First-principles data

| Compound | System | Theory | Binding energy of the two layers [J/m²] |
|---|---|---|---|
| BiSbSe2Te | 2D sheet, two monolayers in the same orientation, selenium above bismuth | r2SCAN+D3(BJ) | 0.292 |